We ran HSE06//r²SCAN+rVV10 on initially bare amorphous Al2O3, after replacing 9.9 O per nm² by 2 F each (1.11 nm² cell) (remark: a rebuilt layer, which a real surface needn't reach; one patch of a glass that a learned potential made; the slab may be too thin) and found that its energy of the highest occupied electronic state in the slab's upper half, with the vacuum level at zero is -10.05 eV and its CBM of the slab's upper half vs. vacuum is -3.57 eV.
When a rearranged form of fluorinated rutile TiO2(110), with terminal F and bridging F (A = 1.15 nm² per surface cell) is calculated with r²SCAN+rVV10 (remark: sensitive to the slab's thickness), the energy of the highest occupied electronic state in the slab's upper half, with the vacuum level at zero is -9.17 eV and the CBM of the slab's upper half vs. vacuum is -6.19 eV.
We ran HSE06//r²SCAN+rVV10 on a rearranged form of fluorinated wurtzite ZnO(10-10), with F, after adsorbing 1.5 HF per nm² (1.34 nm² cell) (remark: a rebuilt layer, which a real surface needn't reach) and found that its energy of the highest occupied electronic state in the slab's upper half, with the vacuum level at zero is -8.34 eV and its CBM of the slab's upper half vs. vacuum is -5.05 eV.
When 4H-SiC(0001), with one H on each top Si atom, after adsorbing 6.1 O per nm² (A = 0.98 nm² per surface cell) is calculated with HSE06//r²SCAN+rVV10 (remark: a rebuilt layer, which a real surface needn't reach; on the hexagonally stacked one of this polytype's two terraces; r2SCAN+rVV10 missed its lab check on level shifts; this coverage is unstable against its neighbours, or a lower structure was missed), the energy of the highest occupied electronic state in the slab's upper half, with the vacuum level at zero is -4.96 eV and the CBM of the slab's upper half vs. vacuum is -1.65 eV.
We ran r²SCAN+rVV10 on hydroxylated bixbyite In$_{2}$O$_{3}$ (111) slab, 3.4 bridging OH per nm², 1.1 OH per nm² replaced by Br (A = 1.78 nm² per surface cell) and found that its energy of the highest occupied electronic state in the slab's upper half, with the vacuum level at zero is -6.48 eV and its CBM of the slab's upper half vs. vacuum is -4.66 eV.
When a rearranged form of fluorinated β-Ga2O3(010), with terminal F and bridging F, after replacing 1.5 O per nm² by 2 F each (A = 1.37 nm² per surface cell) is calculated with r²SCAN+rVV10, the energy of the highest occupied electronic state in the slab's upper half, with the vacuum level at zero is -9.29 eV and the CBM of the slab's upper half vs. vacuum is -5.87 eV.
When OH-terminated amorphous InGaZnO$_{4}$ (restructured, HCl uptake of 0.9 molecules nm⁻²) (A = 1.16 nm² per surface cell) is calculated with HSE06//r²SCAN+rVV10 (remark: a rebuilt layer, which a real surface needn't reach; one patch of a glass that a learned potential made), the energy of the highest occupied electronic state in the slab's upper half, with the vacuum level at zero is -7.61 eV and the CBM of the slab's upper half vs. vacuum is -4.37 eV.
We ran r²SCAN+rVV10 on originally adsorbate-free β-Si$_{3}$N$_{4}$(10$\bar{1}$0) with 4.5 × 10¹⁴ N atoms/cm² each replaced by 3 F (A = 1.32 nm² per surface cell) (remark: a rebuilt layer, which a real surface needn't reach) and found that its energy of the highest occupied electronic state in the slab's upper half, with the vacuum level at zero is -7.95 eV and its CBM of the slab's upper half vs. vacuum is -3.04 eV.
We ran HSE06//r²SCAN+rVV10 on a rearranged form of amorphous SiO2 with F, after adsorbing 1.4 HF per nm² (1.45 nm² cell) (remark: a rebuilt layer, which a real surface needn't reach; one patch of a glass that a learned potential made) and found that its energy of the highest occupied electronic state in the slab's upper half, with the vacuum level at zero is -10.00 eV and its CBM of the slab's upper half vs. vacuum is -2.22 eV.
We ran HSE06//r²SCAN+rVV10 on the surface of amorphous HfO$_{2}$, initially clean, with HCl adsorbed at an areal density of 10.0 nm⁻² (A = 1.20 nm² per surface cell) (remark: a rebuilt layer, which a real surface needn't reach; one patch of a glass that a learned potential made) and found that its energy of the highest occupied electronic state in the slab's upper half, with the vacuum level at zero is -8.76 eV and its CBM of the slab's upper half vs. vacuum is -3.28 eV.
We ran HSE06//r²SCAN+rVV10 on the clean (10$\bar{1}$0) surface of AlN following HF adsorption to a coverage of 4.3 molecules/nm² (A = 0.93 nm² per surface cell) and found that its energy of the highest occupied electronic state in the slab's upper half, with the vacuum level at zero is -8.01 eV and its CBM of the slab's upper half vs. vacuum is -2.97 eV.
When Si0.5Ge0.5(100), with OH on each dimer's Si and H on its Ge, on alternate sides of the row, after replacing 3.3 OH per nm² by F (A = 1.23 nm² per surface cell) is calculated with r²SCAN+rVV10 (remark: one random arrangement of the alloy; this method missed its lab check on level shifts), the energy of the highest occupied electronic state in the slab's upper half, with the vacuum level at zero is -5.71 eV and the CBM of the slab's upper half vs. vacuum is -4.39 eV.
We ran r²SCAN+rVV10 on InP(110) slab, initially bare, with H surface coverage of 4.1 atoms per square nanometre (A = 1.47 nm² per surface cell) (remark: this method missed its lab check on level shifts) and found that its energy of the highest occupied electronic state in the slab's upper half, with the vacuum level at zero is -5.30 eV and its CBM of the slab's upper half vs. vacuum is -3.72 eV.
We ran HSE06//r²SCAN+rVV10 on initially bare α-MoO3(010), after adsorbing 7.0 HF per nm² (1.29 nm² cell) (remark: a rebuilt layer, which a real surface needn't reach; the slab may be too thin) and found that its energy of the highest occupied electronic state in the slab's upper half, with the vacuum level at zero is -9.32 eV and its CBM of the slab's upper half vs. vacuum is -5.70 eV.
We ran r²SCAN+rVV10 on the GaN (0001) face bearing H$_{2}$O on one in four first-layer Ga atoms and OH on all the others, once Br has displaced 2.9 OH/nm² (A = 1.05 nm² per surface cell) (remark: a rebuilt layer, which a real surface needn't reach; the polar slab has an unscreened field; the starting surface has a lower form) and found that its energy of the highest occupied electronic state in the slab's upper half, with the vacuum level at zero is -6.73 eV and its CBM of the slab's upper half vs. vacuum is -3.52 eV.
When the reconstructed fluorinated monoclinic ZrO$_{2}$($\bar{1}$11) surface bearing F, after adsorption of 3.0 HF/nm² (A = 1.33 nm² per surface cell) is calculated with r²SCAN+rVV10 (remark: a rebuilt layer, which a real surface needn't reach), the energy of the highest occupied electronic state in the slab's upper half, with the vacuum level at zero is -9.37 eV and the CBM of the slab's upper half vs. vacuum is -4.29 eV.